Simulation summary

- Cr2TiW2N5 [P-6m2], P-6m2 order with 0% unlike pairs: PBEsol near-Fermi-level density of states (DOS, window half-width ≈ 0.4 eV) 0.686 states/eV per atom, energy measured from that of the P3m1 ordering with an unlike-pair fraction of 10% 5.992 meV/atom
- rhombohedral ScGe$_{3}$BiTe$_{6}$ [R3m], at 2 GPa: v2-sregTM (remark: doubtful: the average over energy may be far from the value at the Fermi level itself, and can even change the other way) near-Fermi-level density of states (DOS, window half-width ≈ 0.4 eV) 0.303 states/eV per atom